Computed values

formula	case	functional	remark	result
As-doped ZnSe (F-43m, 6.25% of Se sites substituted, 1.4×10²¹ cm⁻³)	without spin-orbit coupling, periodic arrangement of neutral dopant atoms, undoped bulk r2SCAN cell dimensions	LAK on r2SCAN geometries	the same calculation in HSE06 missed its lab check	calculated ΔE_g on doping (host-like band edges) -0.162 eV
Mg atom at the [11̄00]-axis symmetric tilt grain boundary on the (112̄4) plane of hcp Ru	solute on the roomiest Ru site, 0.65 nm² of boundary per solute atom	DFT (r2SCAN)	this method missed its lab check	segregation energy from substitutional solution in bulk ruthenium (negative when the solute is bound) -1.04 eV
amorphous Al2O3 with 7.2 OH per nm²	F atom (in a molecule with no bond to the surface; bonded to C; F-C 1.35 Å; one of 2 alike) of intact adsorbed hexafluorobutadiene, coverage 0.90 per nm²	PBEsol ΔSCF on r2SCAN+rVV10 geometries	its lab check passed, but had no case like this; one small patch, and a learned potential made the glass; the surface is metastable, as it has a lower form	BE(F 1s) relative to E_vac of the surface prior to adsorption (single-line experimental calibration) 692.40 eV
the reaction IrO* → Ir* + O* on Ir(100)	-	RPBE//rev-vdW-DF2	a much lower path may exist	E_a from the adsorbed reactant 2.00 eV
a-In–Ga–Zn–O with cation ratio In:Ga:Zn = 1:3:2	In atom (bonded to 6 O; 3.65 Å from the defect) at an O vacancy (charge 0; the missing O was bonded to 2 Ga and 1 Zn; nearest metals Ga at 1.5 Å, Ga at 1.5 Å, Zn at 2.0 Å, Ga at 2.9 Å and Zn at 3.5 Å)	HSE06 on r2SCAN geometries	such values missed their lab check, which had only other elements; a learned potential made the glass	¹¹⁵In nuclear quadrupole coupling constant (C_Q) 120 MHz
RuCl₂(CO)* → RuCl(CO)* + Cl* on Al/Ru-terminated RuAl(110)	-	harmonic transition-state theory on r2SCAN+rVV10//rev-vdW-DF2	the same calculation in rev-vdW-DF2 missed its lab check on barriers; the slab's lower magnetic state isn't used	log10(k_f/s⁻¹) at 200 °C 11.4; log10(k_f/s⁻¹) at 300 °C 11.5; log10(k_f/s⁻¹) at 400 °C 11.7; log10 of the reverse rate constant in s⁻¹ at 300 °C, per site at unit coverages 10.0
bare rutile SnO2(110)	ordered monolayer of the carboxylic acid C8H8O2 (R-COOH → RCOO* + H*, R = benzyl, H* on a surface anion), 2.33 molecules per nm², 1 per cell	rev-vdW-DF2	not checked against measurements; sensitive to the slab's thickness	SAM formation energy per molecule vs the unfunctionalized surface and gas-phase precursor (negative if exothermic) -2.97 eV; ΔE_rxn per unit area (vs uncoated surface + gas, negative if exothermic) -6.9 eV/nm²
amorphous Ga-Zn mixed oxide with a molar Ga-to-Zn ratio of 5:1	Ga atom (bonded to 4 O; 3.03 Å from the defect) at an O vacancy (charge +2; the missing O was bonded to 3 Ga; nearest metals Ga at 1.9 Å, Ga at 2.6 Å, Ga at 2.8 Å, Ga at 3.0 Å and Ga at 3.0 Å)	HSE06 on r2SCAN geometries	such values missed their lab check; a learned potential made the glass; includes a lasting rearrangement of the glass	⁷¹Ga QCC (C_Q) 22.9 MHz